DFT results

| crystal | space group | theory | mean atomic volume [Å³ per atom] |
|---|---|---|---|
| RbCsO₂ | Pmmn, no. 59 | DFT-r2SCAN | 24.4 |
| MoSm₂SiO₈ | I4̄, no. 82 | DFT-r2SCAN | 12.2 |